Computed values

We ran rev-vdW-DF2//r²SCAN+rVV10 on the reaction MoOF4 → MoOF3* + F* at a full inhibitor layer of (dimethylamino)trimethylsilane (bound by SiMe3(NMe2) + H* → SiC3H9* + C2H7N; 2.8 per nm²), less one molecule per cell, on amorphous SiO2 with 4.1 OH per nm² (1.45 nm² cell) (remark: not checked against measurements; one patch of a glass that a learned potential made; the slab has a lower form) and found that its reaction energy (from the separated reactants to the adsorbed products) is -0.52 eV.
When the elementary step CH2CCH2* + * → CH2CCH* + H* on Ru(10-11) is calculated with r²SCAN+rVV10//rev-vdW-DF2 (remark: not checked against measurements), the reaction energy (each species adsorbed separately) is -0.57 eV.